Ni2IrPt2 (R-3m), (0001) surface, slab: large
functional: DFT (r2SCAN)
r²SCAN ΔE_ads(F): 0.87 eV

CaCsIBr2 (I4/mcm)
functional: r2SCAN0
mean atomic volume: 39.5 A^3/atom

La2MgPtO6 (P21/c)
functional: DFT (r2SCAN)
formation enthalpy: -2.77 eV per atom

AlCdKP2 (P2/m)
functional: DFT (r2SCAN)
magnetization M: 0.00 Bohr magnetons per atom

Ga15AgLa8O36 (P2)
functional: r2SCANh
calculated energy gap including spin-orbit interaction: 2.15 eV
density ρ: 5.98 g/cm³
decomposition energy (negative if stable): 87 meV atom⁻¹

Sc2ZrMoN4 (P-1), (121) surface
functional: DFT (r2SCAN)
specific surface energy: 1.44 J/m^2

KCu14Ag3 (P-3m1)
functional: DFT (r2SCAN)
formation enthalpy: 0.06 eV per atom

Rb2Ge2Se5 (R3)
functional: r2SCAN+rVV10
magnetization M: 0.00 Bohr magnetons per atom